Simulation summary

According to CCSD(T)//ωB97X-D3(BJ), the Br-loss channel forming NO⁻ in DEA to gaseous BrNO (remark: not checked against measurements) has a thermodynamic threshold (T = 0 K) of 1.09 eV.

At the HSE06 ΔSCF on r2SCAN+rVV10 geometries level, a surface O atom (bonded to H and Si, and to Hf of the adsorbate; level with the adsorbate-free surface's top heavy atom; one of 2 alike) beside intact adsorbed HfF4 on Si(100)-(2×1) with one OH and one H coadsorbed on each dimer in a non-alternating arrangement along the row (adsorption density 0.85 nm⁻²) (remark: its lab check passed, but had no case like this) shows an O 1s BE (vs. E_vac of the adsorbate-free surface, one-point calibration to experiment) of 537.45 eV.